Computed values

Crystal & Case & Method & Remark & 115In isotropic hyperfine interaction at the main spin-bearing atom, charge state +3 [MHz] \\
\hline
tungsten substituting for gallium together with added hydrogen near the amorphous HfO2/amorphous InGaZnO4 interface & z = 1.4 Å into amorphous InGaZnO4, with z = 0 at interface 1 & HSE & one site in one model; this method missed its lab check & 3242.0 \\